{"formula": "rhombohedral LaNiGa2", "sg": "R-3m", "xc": "r2SCAN", "reflectivity for light of wavelength 450 nm [%]": 47, "reflectivity for light of wavelength 550 nm [%]": 45, "reflectivity for light of wavelength 633 nm [%]": 50, "reflectivity for light of wavelength 650 nm [%]": 50}
{"formula": "hexagonal Sc2Zn6Si3", "sg": "P-62m", "xc": "r2SCAN", "reflectivity for light of wavelength 450 nm [%]": 57, "reflectivity for light of wavelength 550 nm [%]": 60, "reflectivity for light of wavelength 633 nm [%]": 56, "reflectivity for light of wavelength 650 nm [%]": 56}
{"formula": "orthorhombic Ta3Ru4Ge", "sg": "Pmmm", "xc": "r2SCAN", "reflectivity for light of wavelength 450 nm [%]": 56, "reflectivity for light of wavelength 550 nm [%]": 55, "reflectivity for light of wavelength 633 nm [%]": 52, "reflectivity for light of wavelength 650 nm [%]": 52}
{"formula": "monoclinic Au8InSi2", "sg": "C2/m", "xc": "r2SCAN", "reflectivity for light of wavelength 450 nm [%]": 63, "reflectivity for light of wavelength 550 nm [%]": 68, "reflectivity for light of wavelength 633 nm [%]": 68, "reflectivity for light of wavelength 650 nm [%]": 69}
{"formula": "orthorhombic SrAgGaAl2", "sg": "Imm2", "xc": "r2SCAN", "reflectivity for light of wavelength 450 nm [%]": 56, "reflectivity for light of wavelength 550 nm [%]": 52, "reflectivity for light of wavelength 633 nm [%]": 48, "reflectivity for light of wavelength 650 nm [%]": 48}
{"formula": "YPtAg", "sg": "P-1", "xc": "r2SCAN", "reflectivity for light of wavelength 450 nm [%]": 41, "reflectivity for light of wavelength 550 nm [%]": 40, "reflectivity for light of wavelength 633 nm [%]": 46, "reflectivity for light of wavelength 650 nm [%]": 48}
{"formula": "tetragonal Sc3Pd2Zn", "sg": "P4/mmm", "xc": "r2SCAN", "reflectivity for light of wavelength 450 nm [%]": 32, "reflectivity for light of wavelength 550 nm [%]": 42, "reflectivity for light of wavelength 633 nm [%]": 57, "reflectivity for light of wavelength 650 nm [%]": 59}
{"formula": "Ir2NiGe", "sg": "Fmmm", "xc": "r2SCAN", "reflectivity for light of wavelength 450 nm [%]": 55, "reflectivity for light of wavelength 550 nm [%]": 56, "reflectivity for light of wavelength 633 nm [%]": 60, "reflectivity for light of wavelength 650 nm [%]": 62}
{"formula": "monoclinic TiTaS3", "sg": "P21/m", "xc": "r2SCAN", "reflectivity for light of wavelength 450 nm [%]": 33, "reflectivity for light of wavelength 550 nm [%]": 32, "reflectivity for light of wavelength 633 nm [%]": 32, "reflectivity for light of wavelength 650 nm [%]": 33}
{"formula": "trigonal MnNi2Ga2", "sg": "P-3m1", "xc": "r2SCAN", "reflectivity for light of wavelength 450 nm [%]": 44, "reflectivity for light of wavelength 550 nm [%]": 44, "reflectivity for light of wavelength 633 nm [%]": 52, "reflectivity for light of wavelength 650 nm [%]": 52}
{"formula": "trigonal La3SbSe2", "sg": "P-3m1", "xc": "r2SCAN+rVV10", "reflectivity for light of wavelength 450 nm [%]": 26, "reflectivity for light of wavelength 550 nm [%]": 24, "reflectivity for light of wavelength 633 nm [%]": 25, "reflectivity for light of wavelength 650 nm [%]": 24}
{"formula": "Sc4IrPd2", "sg": "R-3m", "xc": "r2SCAN", "reflectivity for light of wavelength 450 nm [%]": 39, "reflectivity for light of wavelength 550 nm [%]": 45, "reflectivity for light of wavelength 633 nm [%]": 50, "reflectivity for light of wavelength 650 nm [%]": 50}
{"formula": "orthorhombic Ti2PdPt", "sg": "Cmmm", "xc": "r2SCAN", "reflectivity for light of wavelength 450 nm [%]": 48, "reflectivity for light of wavelength 550 nm [%]": 53, "reflectivity for light of wavelength 633 nm [%]": 58, "reflectivity for light of wavelength 650 nm [%]": 59}
{"formula": "monoclinic Y2Ru2Sn", "sg": "C2/c", "xc": "r2SCAN", "reflectivity for light of wavelength 450 nm [%]": 54, "reflectivity for light of wavelength 550 nm [%]": 54, "reflectivity for light of wavelength 633 nm [%]": 57, "reflectivity for light of wavelength 650 nm [%]": 57}
{"formula": "trigonal CuAsTeO6", "sg": "P-31c", "xc": "r2SCAN+U", "reflectivity for light of wavelength 450 nm [%]": 13, "reflectivity for light of wavelength 550 nm [%]": 13, "reflectivity for light of wavelength 633 nm [%]": 16, "reflectivity for light of wavelength 650 nm [%]": 16}
{"formula": "tetragonal Sr2Au4Sn3Sb", "sg": "P-4m2", "xc": "r2SCAN", "reflectivity for light of wavelength 450 nm [%]": 47, "reflectivity for light of wavelength 550 nm [%]": 52, "reflectivity for light of wavelength 633 nm [%]": 55, "reflectivity for light of wavelength 650 nm [%]": 55}